| Formula | Space group | System | Method | Remark | Result |
|---|---|---|---|---|---|
| beta-Si3N4 | - | Cr_Si center, net spin 3 μB at charge -1 and 4 μB at charge -2 | r2SCAN | - | mass-weighted displacement ΔQ between the charge states (-1/-2) 1.21 amu^½ Å; largest displacement of an atom between the charge states (-1/-2) 0.13 Å |
| Si | - | Hf_i center, net spin 3 μB at charge +1 and 2 μB at charge 0 | r2SCAN | the spin is unsure | mass-weighted displacement ΔQ between the charge states (+1/0) 0.71 amu^½ Å; largest displacement of an atom between the charge states (+1/0) 0.04 Å |
| baddeleyite-type HfO2 | - | (Zr_Hf + V_O) complex, on the O site with 3 Hf neighbours at a mean 2.08 Å, net spin 1 μB at charge +1 and 0 μB at charge 0, in a metastable form at charge 0 | HSE06 | - | mass-weighted displacement ΔQ between the charge states (+1/0) 3.12 amu^½ Å; largest displacement of an atom between the charge states (+1/0) 0.17 Å |
| wurtzite AlN | P63mc | Ru on Al's site, net spin 1 μB at charge 0 and 2 μB at charge -1 | HSE06 | the spin is unsure | mass-weighted displacement ΔQ between the charge states (0/-1) 1.05 amu^½ Å; largest displacement of an atom between the charge states (0/-1) 0.13 Å |
| V_O near the a-ZrO2/a-Al2O3 interface | - | 5.4 Å into the amorphous ZrO2 from interface 1, at a site bonded to 3 Zr | HSE06 | one site in one model; the glass itself may hold the carrier; a lower structure may be missing; this method missed its lab check; includes rebonding | mass-weighted displacement ΔQ between the charge states (+2/0) 6.6 amu^½ Å |
| sapphire (Al2O3) | - | Hf_Al center, net spin 0 μB at charge +1 and 1 μB at charge 0 | r2SCAN | - | mass-weighted displacement ΔQ between the charge states (+1/0) 1.28 amu^½ Å; largest displacement of an atom between the charge states (+1/0) 0.09 Å |
| V_Si near the 4H-SiC/SiO2 interface, SiO2 on both polar faces | - | 3.2 Å into the 4H-SiC from interface 1, the Si face, (0001), of 4H-SiC against SiO2, at a site bonded to 4 C | HSE06 | one site in one model; the defect moves or rebonds away from this site; this method missed its lab check; includes rebonding | mass-weighted displacement ΔQ between the charge states (+1/-1) 10.1 amu^½ Å |
| wurtzite ZnO | P63mc | Rh on Zn's site, net spin 2 μB at charge +1 and 3 μB at charge 0 | DD-r2SCAN | - | mass-weighted displacement ΔQ between the charge states (+1/0) 6.79 amu^½ Å; largest displacement of an atom between the charge states (+1/0) 0.83 Å |
| interstitial H near the interface of HfO2/SiO2 on Si0.75Ge0.25(001) strained to Si | - | 0.7 Å into the amorphous SiO2 from interface 4, the lower (001) face of Si0.75Ge0.25 against SiO2, bonded to 1 O at charge +1, bonded to 1 Si at charge -1 | HSE06 | one site in one model; not converged with the cell's size; its depth differs with its charge; this method missed its lab check; includes rebonding | mass-weighted displacement ΔQ between the charge states (+1/-1) 23.0 amu^½ Å |
| 4H-SiC | - | Cu_Si center, on the hexagonal site of Si, net spin 2 μB at charge +1 and 3 μB at charge 0 | HISS | the spin is unsure | mass-weighted displacement ΔQ between the charge states (+1/0) 0.67 amu^½ Å; largest displacement of an atom between the charge states (+1/0) 0.05 Å |
| low quartz (SiO2) | - | (As_Si + V_O) complex, net spin 1 μB at charge +2 and 0 μB at charge +1, in a metastable form at charge +2 | DD-r2SCAN | - | mass-weighted displacement ΔQ between the charge states (+2/+1) 3.22 amu^½ Å; largest displacement of an atom between the charge states (+2/+1) 0.32 Å |
| zinc blende Si0.5Ge0.5 | - | N_Si center, an ordered alloy, net spin 1 μB at charge 0 and 0 μB at charge -1, in a metastable form at charge -1 | r2SCAN | the same atoms are lower as another defect | mass-weighted displacement ΔQ between the charge states (0/-1) 0.62 amu^½ Å; largest displacement of an atom between the charge states (0/-1) 0.02 Å |
| GaN | - | (Si_Ga + V_N) complex, net spin 1 μB at charge +3 and 0 μB at charge +2, in a metastable form at charge +3 | HSE06 | one charge is never the lowest (negative U); the pair isn't bound at some charges | mass-weighted displacement ΔQ between the charge states (+3/+2) 3.00 amu^½ Å; largest displacement of an atom between the charge states (+3/+2) 0.28 Å |
| V_O near the a-HfO2/a-In3GaZn2O8 interface | - | 0.5 Å into the amorphous In3GaZn2O8 from interface 1, at a site bonded to 1 Ga + 1 Hf + 1 Zn | HSE06 | one site in one model; the glass itself may hold the carrier; a lower structure may be missing; this method missed its lab check; includes rebonding | mass-weighted displacement ΔQ between the charge states (+2/0) 18.0 amu^½ Å |
| beta-Ga2O3 | - | As_O center, on the O site with 3 Ga neighbours at a mean 1.91 Å, net spin 1 μB at charge +2 and 0 μB at charge +1, in a metastable form at charge +1 | HISS | one charge is never the lowest (negative U) | mass-weighted displacement ΔQ between the charge states (+2/+1) 3.28 amu^½ Å; largest displacement of an atom between the charge states (+2/+1) 0.18 Å |
| monoclinic ZrO2 | No. 14 | Li_Zr center, net spin 0 μB at charge -1 and 1 μB at charge -2 | HISS | one charge is never the lowest (negative U) | mass-weighted displacement ΔQ between the charge states (-1/-2) 6.14 amu^½ Å; largest displacement of an atom between the charge states (-1/-2) 0.85 Å |